{"compound": "PbSnSeS", "space_group": "Pmm2", "system": "+3% biaxial strain in the (100) plane, other dimensions held", "method": "DFT (PBEsol)", "E_strain [meV atom⁻¹]": 15.57, "average in-plane stress (σxx + σyy)/2 (tensile > 0) [GPa]": 2.939}
{"compound": "SrClBr", "space_group": "R-3m", "system": "+1% biaxial strain in the (11-20) plane", "method": "DFT (r2SCAN)", "E_strain [meV atom⁻¹]": 0.840, "average in-plane stress (σxx + σyy)/2 (tensile > 0) [GPa]": 0.423}